{"compound": "amorphous In-Ga-Zn-O (In:Ga:Zn = 3:1:2)", "system": "Zn atom (neighbours O at 1.95, 2.02 and 2.03 Å; H at 1.75 Å; nearest metal In at 2.93 Å; 1.74 Å from the defect) at an O vacancy holding one H (charge -1; as H on metal; the missing O was bonded to 1 In and 3 Zn; nearest metals Zn at 1.7 Å, Zn at 1.9 Å, In at 2.0 Å, Zn at 2.1 Å and Zn at 3.3 Å)", "method": "HSE06 ΔSCF on r2SCAN geometries", "remark": "not checked against measurements; a learned potential made the glass; it may ionize in a larger cell; metals trap two of the electrons, and in HSE06 such forms are almost never as stable as charge +1; without the cell's charged background, about 0.2 eV higher per unit of positive charge", "core-level Zn 2p binding-energy shift (relative to its element's mean in the defect-free film) [eV]": 0.07}
{"compound": "amorphous InGaZnO4", "system": "Zn atom (with a share of the trapped electrons; neighbours O at 2.08, 2.08, 2.08 and 2.30 Å; nearest metal Zn at 2.53 Å; 1.79 Å from the defect) at an O vacancy with one H 3.5 Å away (charge -1; as H on metal; the missing O was bonded to 3 In and 1 Zn; the metals nearest to the vacant site are Zn at 1.5 Å, Zn at 1.7 Å, Zn at 1.8 Å, Zn at 2.4 Å and Zn at 3.2 Å)", "method": "HSE06 ΔSCF on r2SCAN geometries", "remark": "not checked against measurements; a learned potential made the glass; metals trap two of the electrons, and in HSE06 such forms are almost never as stable as charge +1; includes a lasting rearrangement of the glass; without the cell's charged background, about 0.2 eV higher per unit of positive charge", "core-level Zn 2p binding-energy shift (relative to its element's mean in the defect-free film) [eV]": -0.07}
{"compound": "amorphous gallium zinc oxide with an atomic Ga:Zn ratio of 1:2", "system": "Zn atom (neighbours O at 1.99, 1.99, 2.01, 2.02 and 2.32 Å; nearest metal Zn at 3.02 Å; 2.21 Å from the defect) at interstitial H (charge +1; as a hydroxyl; nearest metals Zn at 2.2 Å, Ga at 2.5 Å, Zn at 2.5 Å, Zn at 2.9 Å and Ga at 3.0 Å)", "method": "r2SCAN ΔSCF", "remark": "not checked against measurements; a learned potential made the glass; without the cell's charged background, about 0.2 eV higher per unit of positive charge", "core-level Zn 2p binding-energy shift (relative to its element's mean in the defect-free film) [eV]": 0.10}
{"compound": "amorphous indium zinc oxide with an atomic In:Zn ratio of 1:2", "system": "Zn atom (neighbours O at 1.95, 1.96 and 2.03 Å; H at 1.60 Å; nearest metal Zn at 2.69 Å; 1.6 Å from the defect) at interstitial H (charge -1; as H on metal; nearest metals Zn at 1.6 Å, In at 1.8 Å, Zn at 2.4 Å, Zn at 2.9 Å and Zn at 3.1 Å)", "method": "r2SCAN ΔSCF", "remark": "not checked against measurements; a learned potential made the glass; usually not the lowest form at this charge; without the cell's charged background, about 0.2 eV higher per unit of positive charge", "core-level Zn 2p binding-energy shift (relative to its element's mean in the defect-free film) [eV]": 0.10}
{"compound": "amorphous In-Ga-Zn oxide (In:Ga:Zn = 2:1:2)", "system": "Zn atom (neighbours O at 1.90, 2.01 and 2.03 Å; H at 1.57 Å; nearest metal Zn at 2.79 Å; 1.57 Å from the defect) at an O vacancy with one H 3.2 Å away (charge -1; as H on metal; the missing O was bonded to 1 In, 1 Ga and 2 Zn; the metals nearest to the vacant site are Ga at 1.5 Å, In at 1.9 Å, Zn at 2.2 Å, In at 3.0 Å and In at 3.6 Å)", "method": "HSE06 ΔSCF on r2SCAN geometries", "remark": "not checked against measurements; a learned potential made the glass; metals trap two of the electrons, and in HSE06 such forms are almost never as stable as charge +1; without the cell's charged background, about 0.2 eV higher per unit of positive charge", "core-level Zn 2p binding-energy shift (relative to its element's mean in the defect-free film) [eV]": 0.18}
{"compound": "a-SiO₂ on a-InGaZnO₄ (model 2)", "system": "Zn atom (bonded to 3 O at 1.89 to 1.97 Å and 1 F at 2.14 Å; bonded to the added F; 4.2 Å into the amorphous InGaZnO4 from the interface) at an O vacancy with added F (charge +1; 3.5 Å into the amorphous InGaZnO4 from the interface) in a stack", "method": "r2SCAN ΔSCF on HSE06 geometries", "remark": "atoms' shifts narrowly missed their lab check; one small model of the interface", "core-level Zn 2p binding-energy shift (relative to the same atom without the defect) [eV]": 0.85}
{"compound": "HfO₂ on In₃GaZn₂O₈ (both amorphous)", "system": "Zn atom (bonded to 3 O at 1.89 to 2.01 Å and 1 N at 1.96 Å; bonded to the added N; 1.4 Å into the amorphous In3GaZn2O8 from the interface) at an O vacancy with added NH (charge 0; 0.1 Å into the amorphous In3GaZn2O8 from the interface) in a stack", "method": "PBEsol ΔSCF on HSE06 geometries", "remark": "atoms' shifts narrowly missed their lab check; one small model of the interface; a lower structure may be missing", "core-level Zn 2p binding-energy shift (relative to the mean line inside the amorphous In3GaZn2O8 without the defect) [eV]": -0.37, "initial-state part of the Zn 2p shift (relative to the mean line inside the amorphous In3GaZn2O8 without the defect) [eV]": -0.13, "final-state (screening) part of the Zn 2p shift (relative to the mean line inside the amorphous In3GaZn2O8 without the defect) [eV]": -0.24}
{"compound": "amorphous gallium zinc oxide with an atomic Ga:Zn ratio of 2:1", "system": "Zn atom (neighbours O at 1.92, 1.93, 1.94 and 2.05 Å; nearest metal Ga at 2.97 Å), melt-quench model no. 8, without defects", "method": "r2SCAN ΔSCF", "remark": "not checked against measurements; a learned potential made the glass", "core-level Zn 2p binding-energy shift (relative to its element's mean in the defect-free film) [eV]": -0.14}
{"compound": "amorphous Ga-Zn oxide (Ga:Zn = 1:5)", "system": "Zn atom (with a share of the trapped electrons; neighbours O at 1.94 and 2.19 Å; nearest metal Zn at 2.51 Å; 3.98 Å from the defect) at interstitial H (charge -1; as a hydroxyl; nearest metals Zn at 2.3 Å, Zn at 2.5 Å, Zn at 2.8 Å, Zn at 3.0 Å and Zn at 3.4 Å)", "method": "LAK ΔSCF on r2SCAN geometries", "remark": "not checked against measurements; a learned potential made the glass; metals trap two of the electrons, and in HSE06 such forms are almost never as stable as charge +1; includes a lasting rearrangement of the glass; without the cell's charged background, about 0.2 eV higher per unit of positive charge", "core-level Zn 2p binding-energy shift (relative to its element's mean in the defect-free film) [eV]": 0.24}
{"compound": "amorphous In-Ga-Zn oxide (In:Ga:Zn = 2:3:1)", "system": "Zn atom (neighbours O at 1.88, 1.94, 1.97 and 2.07 Å; nearest metal Zn at 2.65 Å; 2.69 Å from the defect) at interstitial H (charge +1; as a hydroxyl; nearest metals Zn at 2.5 Å, In at 2.7 Å, Zn at 2.7 Å, In at 2.8 Å and Ga at 3.1 Å)", "method": "LAK ΔSCF on r2SCAN geometries", "remark": "not checked against measurements; a learned potential made the glass; includes a lasting rearrangement of the glass; without the cell's charged background, about 0.2 eV higher per unit of positive charge", "core-level Zn 2p binding-energy shift (relative to its element's mean in the defect-free film) [eV]": -0.26}
{"compound": "amorphous indium zinc oxide with an atomic In:Zn ratio of 2:1", "system": "Zn atom (neighbours O at 1.94, 1.94, 1.97 and 1.99 Å; nearest metal Zn at 2.94 Å; 3.94 Å from the defect) at an O vacancy (charge +2; the missing O was bonded to 4 In; nearest metals In at 2.4 Å, In at 2.4 Å, In at 2.7 Å, In at 2.9 Å and Zn at 3.6 Å)", "method": "r2SCAN ΔSCF", "remark": "not checked against measurements; a learned potential made the glass; without the cell's charged background, about 0.2 eV higher per unit of positive charge", "core-level Zn 2p binding-energy shift (relative to its element's mean in the defect-free film) [eV]": 0.09}
{"compound": "amorphous gallium zinc oxide with an atomic Ga:Zn ratio of 1:1", "system": "Zn atom (with a share of the trapped electrons; neighbours O at 2.00, 2.03 and 2.03 Å; nearest metal Ga at 2.36 Å; 2.88 Å from the defect) at interstitial H (charge -1; as a hydroxyl; nearest metals Ga at 2.5 Å, Ga at 2.6 Å, Zn at 2.6 Å, Zn at 2.9 Å and Zn at 3.4 Å)", "method": "r2SCAN ΔSCF", "remark": "not checked against measurements; a learned potential made the glass; metals trap two of the electrons; includes a lasting rearrangement of the glass; without the cell's charged background, about 0.2 eV higher per unit of positive charge", "core-level Zn 2p binding-energy shift (relative to its element's mean in the defect-free film) [eV]": -0.29}
{"compound": "Al₂O₃ on In₃GaZn₂O₈ (both amorphous)", "system": "Zn atom (bonded to 4 O at 1.87 to 2.01 Å; 2.2 Å from the defect's centre; 2.6 Å into the amorphous In3GaZn2O8 from the interface) at an O vacancy (charge +2; 1.1 Å into the amorphous In3GaZn2O8 from the interface) in a stack", "method": "HSE06 ΔSCF", "remark": "atoms' shifts narrowly missed their lab check; one small model of the interface; includes a wider rearrangement of the stack", "core-level Zn 2p binding-energy shift (relative to the same atom without the defect) [eV]": 0.55}
{"compound": "amorphous indium zinc oxide with an atomic In:Zn ratio of 1:5", "system": "Zn atom (with a share of the trapped electrons; neighbours O at 2.00, 2.04 and 2.09 Å; nearest metal Zn at 2.60 Å; 4.53 Å from the defect) at interstitial H (charge -1; as a hydroxyl; nearest metals Zn at 2.5 Å, Zn at 2.5 Å, Zn at 2.5 Å, Zn at 2.6 Å and Zn at 3.1 Å)", "method": "r2SCAN ΔSCF", "remark": "not checked against measurements; a learned potential made the glass; it may ionize in a larger cell; metals trap two of the electrons, and in HSE06 such forms are almost never as stable as charge +1; without the cell's charged background, about 0.2 eV higher per unit of positive charge", "core-level Zn 2p binding-energy shift (relative to its element's mean in the defect-free film) [eV]": -0.08}
{"compound": "amorphous In-Ga-Zn-O (In:Ga:Zn = 2:1:1)", "system": "metal with a share of the trapped electrons at an O vacancy holding one H (charge -1; with two electrons trapped on metals)", "method": "HSE06 ΔSCF on r2SCAN geometries", "remark": "not checked against measurements; a learned potential made the glass; without the cell's charged background, about 0.2 eV higher per unit of positive charge; most sites may ionize in a larger cell; some sites aren't minima in HSE06; some sites include a lasting rearrangement of the glass; most sites are probably less stable than at charge +1", "core-level Zn 2p binding-energy shift (relative to its element's mean in the defect-free film, mean over 5 sites where that is Zn) [eV]": 0.15, "core-level Zn 2p binding-energy shift (relative to its element's mean in the defect-free film, lowest of 5 sites where that is Zn) [eV]": -0.35, "core-level Zn 2p binding-energy shift (relative to its element's mean in the defect-free film, highest of 5 sites where that is Zn) [eV]": 0.40}
{"compound": "amorphous In-Ga-Zn-O (In:Ga:Zn = 2:1:3)", "system": "Zn atom (neighbours O at 1.98, 2.02, 2.05 and 2.36 Å; H at 1.72 Å; nearest metal Zn at 2.93 Å; 1.72 Å from the defect) at two interstitial H from a split H2 (charge 0; as one H on metal and a hydroxyl; the metals nearest to either H are Zn at 1.7 Å, Zn at 1.8 Å, Zn at 2.2 Å, In at 2.6 Å and In at 2.8 Å)", "method": "r2SCAN ΔSCF", "remark": "not checked against measurements; a learned potential made the glass", "core-level Zn 2p binding-energy shift (relative to its element's mean in the defect-free film) [eV]": 0.12}
{"compound": "amorphous indium zinc oxide with an atomic In:Zn ratio of 1:3", "system": "Zn atom (neighbours O at 1.89, 1.95, 1.97 and 2.00 Å; nearest metal Zn at 2.77 Å), melt-quench model no. 5, without defects", "method": "LAK ΔSCF on r2SCAN geometries", "remark": "not checked against measurements; a learned potential made the glass", "core-level Zn 2p binding-energy shift (relative to its element's mean in the defect-free film) [eV]": -0.06}
{"compound": "amorphous indium zinc oxide with an atomic In:Zn ratio of 1:1", "system": "nearest metal to an H on metal at interstitial H (charge -1)", "method": "r2SCAN ΔSCF", "remark": "not checked against measurements; a learned potential made the glass; without the cell's charged background, about 0.2 eV higher per unit of positive charge; some sites may ionize in a larger cell; some sites include a lasting rearrangement of the glass; most sites probably have a lower form", "core-level Zn 2p binding-energy shift (relative to its element's mean in the defect-free film, mean over 18 sites where that is Zn) [eV]": 0.03, "core-level Zn 2p binding-energy shift (relative to its element's mean in the defect-free film, lowest of 18 sites where that is Zn) [eV]": -0.42, "core-level Zn 2p binding-energy shift (relative to its element's mean in the defect-free film, highest of 18 sites where that is Zn) [eV]": 0.43, "core-level Zn 2p binding-energy shift (relative to its element's mean in the defect-free film, mean over the 14 sites where it's bonded to 3 O and 1 H) [eV]": 0.07, "core-level Zn 2p binding-energy shift (relative to its element's mean in the defect-free film, mean over the 4 sites where it's bonded to 4 O and 1 H) [eV]": -0.11}
{"compound": "amorphous In-Ga-Zn-O (In:Ga:Zn = 4:1:1)", "system": "Zn atom (neighbours O at 1.93, 1.93, 1.97 and 1.99 Å; nearest metal Ga at 3.15 Å), melt-quench model no. 7, without defects", "method": "LAK ΔSCF on r2SCAN geometries", "remark": "not checked against measurements; a learned potential made the glass", "core-level Zn 2p binding-energy shift (relative to its element's mean in the defect-free film) [eV]": -0.35}
{"compound": "sphalerite (ZnS)", "system": "vacancy on the sulfur sublattice (V_S), charge +2, atom: Zn with 3 S at 2.25 Å, 2.9 Å from the defect", "method": "PBEsol ΔSCF on r2SCAN geometries", "remark": "such values missed their lab check, which had only other elements", "core-level Zn 2p binding-energy shift (relative to the perfect crystal) [eV]": 1.29}
{"compound": "CuAu-I ordered In₀.₅Ga₀.₅As", "space_group": "P-4m2", "system": "tin atom occupying an indium lattice site adjacent to a zinc atom occupying a gallium lattice site (Sn_In–Zn_Ga), In and Ga in alternate (001) planes (the real alloy is mostly random), charge 0, atom: Zn with 4 As at 2.46 to 2.51 Å, part of the defect", "method": "HSE06 ΔSCF on r2SCAN geometries", "remark": "such values missed their lab check, which had only other elements; one k-point can split like atoms by about 0.3 eV", "core-level Zn 2p binding-energy shift (relative to Zn on Ga's site at charge -1) [eV]": 0.26}
{"compound": "amorphous In-Ga-Zn oxide (In:Ga:Zn = 3:1:1)", "system": "Zn atom (neighbours O at 1.94, 1.97, 2.05 and 2.49 Å; H at 1.73 Å; nearest metal Ga at 2.87 Å; 1.73 Å from the defect) at an O vacancy holding two H (charge 0; as two H on metals; the missing O was bonded to 2 In and 1 Ga; nearest metals In at 1.8 Å, Ga at 2.0 Å, In at 2.9 Å, Zn at 3.1 Å and In at 3.3 Å)", "method": "HSE06 ΔSCF on r2SCAN geometries", "remark": "not checked against measurements; a learned potential made the glass; includes a lasting rearrangement of the glass", "core-level Zn 2p binding-energy shift (relative to its element's mean in the defect-free film) [eV]": 0.05}
{"compound": "zinc-blende ZnSe", "system": "selenium–zinc divacancy (V_Se–V_Zn), charge 0, atom: Zn with 4 Se at 2.40 to 2.49 Å, 3.9 Å from the defect", "method": "PBEsol ΔSCF on r2SCAN geometries", "remark": "such values missed their lab check, which had only other elements", "core-level Zn 2p binding-energy shift (relative to the perfect crystal) [eV]": -0.30}
{"compound": "amorphous Ga-Zn oxide (Ga:Zn = 5:1)", "system": "Zn atom (with a share of the trapped electrons; neighbours O at 1.94, 2.05 and 2.31 Å; nearest metal Ga at 2.49 Å; 3.03 Å from the defect) at interstitial H (charge -1; as a hydroxyl; nearest metals Ga at 2.4 Å, Ga at 2.5 Å, Ga at 2.5 Å, Ga at 2.6 Å and Zn at 2.6 Å)", "method": "r2SCAN ΔSCF", "remark": "not checked against measurements; a learned potential made the glass; metals trap two of the electrons; includes a lasting rearrangement of the glass; without the cell's charged background, about 0.2 eV higher per unit of positive charge", "core-level Zn 2p binding-energy shift (relative to its element's mean in the defect-free film) [eV]": -0.05}
{"compound": "amorphous In-Ga-Zn-O (In:Ga:Zn = 1:1:4)", "system": "Zn atom (neighbours O at 1.91 and 1.93 Å; H at 1.64 Å; nearest metal Zn at 2.57 Å; 1.64 Å from the defect) at an O vacancy with one H 2.9 Å away (charge -1; as H on metal; the missing O was bonded to 4 Zn; the metals nearest to the vacant site are Zn at 1.1 Å, Zn at 1.6 Å, Zn at 2.2 Å, Zn at 3.2 Å and Zn at 3.3 Å)", "method": "LAK ΔSCF on r2SCAN geometries", "remark": "not checked against measurements; a learned potential made the glass; metals trap two of the electrons, and in HSE06 such forms are almost never as stable as charge +1; includes a lasting rearrangement of the glass; without the cell's charged background, about 0.2 eV higher per unit of positive charge", "core-level Zn 2p binding-energy shift (relative to its element's mean in the defect-free film) [eV]": 0.21}
{"compound": "amorphous In-Ga-Zn-O (In:Ga:Zn = 10:1:1)", "system": "random atom, defects: none", "method": "r2SCAN ΔSCF", "remark": "not checked against measurements; a learned potential made the glass", "core-level Zn 2p binding-energy shift (relative to its element's mean in the defect-free film, highest of 14 sites) [eV]": 0.42, "scatter (1σ) of the core-level Zn 2p binding-energy shift (over 14 sites) [eV]": 0.27, "core-level Zn 2p binding-energy shift (relative to its element's mean in the defect-free film, mean over the 8 sites where it's bonded to 4 O) [eV]": 0.01, "core-level Zn 2p binding-energy shift (relative to its element's mean in the defect-free film, mean over the 6 sites where it's bonded to 5 O) [eV]": -0.13}
{"compound": "amorphous indium zinc oxide with an atomic In:Zn ratio of 5:1", "system": "Zn atom (neighbours O at 1.92, 1.96 and 1.99 Å; H at 1.77 Å; nearest metal Zn at 2.80 Å; 1.77 Å from the defect) at an O vacancy holding one H (charge +1; as H on metal; the missing O was bonded to 1 In and 2 Zn; nearest metals Zn at 1.8 Å, Zn at 1.9 Å, In at 2.0 Å, In at 3.2 Å and In at 3.7 Å)", "method": "LAK ΔSCF on r2SCAN geometries", "remark": "not checked against measurements; a learned potential made the glass; without the cell's charged background, about 0.2 eV higher per unit of positive charge", "core-level Zn 2p binding-energy shift (relative to its element's mean in the defect-free film) [eV]": 0.40}
{"compound": "bixbyite In₂O₃", "space_group": "Ia-3", "system": "aluminum atom occupying an indium lattice site adjacent to a zinc atom occupying an indium lattice site (Al_In–Zn_In), charge -1, on the In site with 6 O at 2.18 Å and the In site with 6 O at 2.13 to 2.23 Å, atom: Zn with 6 O at 2.06 to 2.35 Å, part of the defect", "method": "PBEsol ΔSCF on r2SCAN geometries", "remark": "such values missed their lab check, which had only other elements", "core-level Zn 2p binding-energy shift (relative to Zn on In's site at charge -1) [eV]": 0.13}
{"compound": "Al₂O₃ on InGaZn₄O₇ (both amorphous)", "system": "Zn atom (bonded to 3 O at 1.94 to 2.05 Å and 1 N at 2.21 Å; bonded to the added N; 0.3 Å into the amorphous InGaZn4O7 from the interface) at an O vacancy with 2 N in place of 2 O beside it (charge +5; spin moment 1 μB; 0.9 Å into the amorphous Al2O3 from the interface) in a stack", "method": "HSE06 ΔSCF", "remark": "atoms' shifts narrowly missed their lab check; one small model of the interface; the mean of any spin-split line; includes a wider rearrangement of the stack; atoms move off their sites", "core-level Zn 2p binding-energy shift (relative to the same atom without the defect) [eV]": 1.49}
{"compound": "amorphous In-Ga-Zn-O (In:Ga:Zn = 5:1:3)", "system": "metal with a share of the trapped electrons at interstitial H (charge -1; with two electrons trapped on metals)", "method": "HSE06 ΔSCF on r2SCAN geometries", "remark": "not checked against measurements; a learned potential made the glass; without the cell's charged background, about 0.2 eV higher per unit of positive charge; most sites may ionize in a larger cell; most sites include a lasting rearrangement of the glass; most sites are probably less stable than at charge +1", "core-level Zn 2p binding-energy shift (relative to its element's mean in the defect-free film, mean over 7 sites where that is Zn) [eV]": -0.10, "core-level Zn 2p binding-energy shift (relative to its element's mean in the defect-free film, lowest of 7 sites where that is Zn) [eV]": -0.19, "core-level Zn 2p binding-energy shift (relative to its element's mean in the defect-free film, highest of 7 sites where that is Zn) [eV]": 0.06}
{"compound": "amorphous In-Ga-Zn-O (In:Ga:Zn = 1:2:1)", "system": "Zn atom (neighbours O at 1.89, 1.97, 1.98 and 2.00 Å; nearest metal Zn at 2.66 Å), melt-quench model no. 7, without defects", "method": "r2SCAN ΔSCF", "remark": "not checked against measurements; a learned potential made the glass", "core-level Zn 2p binding-energy shift (relative to its element's mean in the defect-free film) [eV]": 0.15}
{"compound": "amorphous In-Ga-Zn-O (In:Ga:Zn = 1:3:2)", "system": "Zn atom (neighbours O at 1.90, 1.93, 1.98 and 2.10 Å; nearest metal Ga at 2.81 Å), melt-quench model no. 6, without defects", "method": "r2SCAN ΔSCF", "remark": "not checked against measurements; a learned potential made the glass", "core-level Zn 2p binding-energy shift (relative to its element's mean in the defect-free film) [eV]": 0.03}